According to LAK on r2SCAN geometries, an O atom (bonded to 1 In and 3 Zn at 1.92 to 2.13 Å) in In-Zn-O in the amorphous phase (In:Zn at. ratio 1:3) (defect-free, melt-quenched sample 1) (remark: such values missed their lab check; a learned potential made the glass) has a quadrupole coupling C_Q of ¹⁷O of -2.86 MHz. At the LAK on r2SCAN geometries level, an O atom (bonded to 4 In; 3.10 Å from the defect) at an O vacancy (charge +2; the missing O was bonded to 2 In and 1 Zn; nearest metals Zn at 2.1 Å, In at 2.4 Å, In at 2.4 Å, Zn at 3.0 Å and In at 3.3 Å) in In-Ga-Zn oxide (amorphous, 5:1:6 metal atomic ratio) (remark: such values missed their lab check; a learned potential made the glass; includes a lasting rearrangement of the glass) shows a quadrupole coupling C_Q of ¹⁷O of -2.12 MHz. According to HSE06 on r2SCAN geometries, an O atom (bonded to 2 In, 1 Ga and 1 Zn; 2.34 Å from the defect) at interstitial H (charge +1; as a hydroxyl; nearest metals Ga at 2.4 Å, Zn at 2.6 Å, In at 2.6 Å, Ga at 2.7 Å and Zn at 2.9 Å) in In-Ga-Zn oxide (amorphous, 1:3:2 metal atomic ratio) (remark: such values missed their lab check; a learned potential made the glass; the sign means little, as η is near 1) has a quadrupole coupling C_Q of ¹⁷O of -3.37 MHz. According to HSE06 on r2SCAN geometries, an O atom (bonded to 1 In and 2 Ga; 3.27 Å from the defect) at interstitial H (charge +1; as a hydroxyl; nearest metals Ga at 2.5 Å, Ga at 2.5 Å, Ga at 2.7 Å, Ga at 3.3 Å and Ga at 3.5 Å) in In-Ga-O in the amorphous phase (In:Ga at. ratio 1:2) (remark: such values missed their lab check; a learned potential made the glass) has a quadrupole coupling C_Q of ¹⁷O of 5.21 MHz. At the r2SCAN meta-GGA level, an O atom (bonded to 1 In, 1 Ga and 1 Zn; to 2 In and 1 Ga without the defect; 2.38 Å from the defect) at an O vacancy (charge +2; the missing O was bonded to 3 In and 1 Zn; nearest metals In at 2.1 Å, Zn at 2.1 Å, In at 2.3 Å, In at 2.7 Å and In at 3.3 Å) in In-Ga-Zn oxide (amorphous, 2:1:2 metal atomic ratio) (remark: such values missed their lab check; a learned potential made the glass; the sign means little, as η is near 1) shows a quadrupole coupling C_Q of ¹⁷O of 4.62 MHz and a field-gradient asymmetry η of 0.90. According to HSE06 on r2SCAN geometries, an O atom (bonded to 1 In, 1 Ga and 2 Zn; to 1 In, 1 Ga and 1 Zn without the defect; 3.99 Å from the defect) at interstitial H (charge +1; as a hydroxyl; nearest metals Zn at 2.3 Å, Zn at 2.4 Å, Ga at 2.5 Å, Ga at 2.8 Å and In at 3.2 Å) in amorphous InGaZnO4 (cooled at 270 K/ps) (remark: such values missed their lab check; a learned potential made the glass) has a quadrupole coupling C_Q of ¹⁷O of 3.93 MHz. According to r2SCAN meta-GGA, an O atom (bonded to 3 In; 2.60 Å from the defect) at interstitial H (charge -1; as H on metal; nearest metals In at 1.9 Å, In at 2.0 Å, In at 2.9 Å, In at 3.1 Å and In at 3.1 Å) in In2O3 in the amorphous state (remark: such values missed their lab check; a learned potential made the glass; usually not the lowest form at this charge) has a quadrupole coupling C_Q of ¹⁷O of 5.85 MHz and a field-gradient asymmetry η of 0.51. According to r2SCAN with semicore states, an O atom (bonded to 3 In at 2.07 to 2.11 Å) in In-Ga-O in the amorphous phase (In:Ga at. ratio 3:1) (defect-free, melt-quenched sample 4) (remark: such values missed their lab check; a learned potential made the glass) has a quadrupole coupling C_Q of ¹⁷O of 5.36 MHz.